We ran r2SCAN meta-GGA on FeB-type CuYb and found that its interband ε2 (3 eV) is 5.8 and its interband ε2 (5 eV) is 3.6.